{"compound": "tetragonal HfCoPt6", "space_group": "P4/mmm", "method": "SevenNet-l3i5 (machine-learned potential)", "ΔHf [eV/atom]": -0.6}